DFT results

Lu₂TiO₅ [Cmcm] by DFT (r2SCAN) => nearest neighbours (Ti–O) 1.86 Å, nearest neighbours (Lu–O) 2.13 Å
Sr₂AgIn₆ [P3̄m1] by DFT (r2SCAN) => nearest neighbours (Ag–In) 2.90 Å, nearest neighbours (Sr–In) 3.49 Å
Pd₅AgSb [P4/mmm] by DFT (r2SCAN) => nearest neighbours (Pd–Sb) 2.63 Å, nearest neighbours (Pd–Ag) 2.82 Å, nearest neighbours (Pd–Pd) 2.82 Å
TlCuScBr6 [C2] by r2SCAN+rVV10 => nearest neighbours (Cu–Br) 2.41 Å, nearest neighbours (Sc–Br) 2.60 Å, nearest neighbours (Tl–Br) 3.19 Å
Ba₇H₁₂I₂ [P6̄] by DFT (r2SCAN) => nearest neighbours (Ba–H) 2.56 Å, nearest neighbours (Ba–I) 3.53 Å, nearest neighbours (H–I) 3.55 Å
HfV2 [I4122] by DFT (r2SCAN) => nearest neighbours (V–V) 2.52 Å, nearest neighbours (Hf–V) 2.92 Å
Zr₂MoCo [P4/mmm] by DFT (r2SCAN) => nearest neighbours (Zr–Co) 2.82 Å, nearest neighbours (Zr–Mo) 2.85 Å
SrNi₂Ge [P6₃/mmc] by DFT (r2SCAN) => nearest neighbours (Ni–Ge) 2.39 Å, nearest neighbours (Sr–Ni) 2.97 Å
La₂MoO₆ [C2/c] by DFT (r2SCAN) => nearest neighbours (Mo–O) 1.79 Å, nearest neighbours (La–O) 2.31 Å
Ba₃Pd₈Bi [R3m] by DFT (r2SCAN) => nearest neighbours (Pd–Pd) 2.75 Å, nearest neighbours (Pd–Bi) 2.86 Å, nearest neighbours (Ba–Pd) 3.17 Å
Sr₃H₅Br [Cmcm] by DFT (r2SCAN) => nearest neighbours (Sr–H) 2.39 Å, nearest neighbours (Sr–Br) 3.23 Å
BaCuV₂O₇ [Pnma] by r2SCAN+U => nearest neighbours (V–O) 1.61 Å, nearest neighbours (Cu–O) 1.96 Å, nearest neighbours (Ba–O) 2.77 Å
Y2C2Se [C2/c] by DFT (r2SCAN) => nearest neighbours (C–C) 1.31 Å, nearest neighbours (Y–C) 2.30 Å, nearest neighbours (Y–Se) 2.94 Å
RbMgP [P4/nmm] by r2SCAN+rVV10 => nearest neighbours (Mg–P) 2.63 Å, nearest neighbours (Rb–P) 3.49 Å
CsLiZnS₂ [I4̄m2] by DFT (r2SCAN) => nearest neighbours (Li–S) 2.40 Å, nearest neighbours (Zn–S) 2.40 Å, nearest neighbours (Cs–S) 3.64 Å
Ca₂Al(OH)₆Br·2H₂O [P1̄] by r2SCAN+rVV10 => nearest neighbours (O–H) 0.96 Å, nearest neighbours (Al–O) 1.90 Å, nearest neighbours (Ca–O) 2.34 Å, nearest neighbours (H–Br) 2.41 Å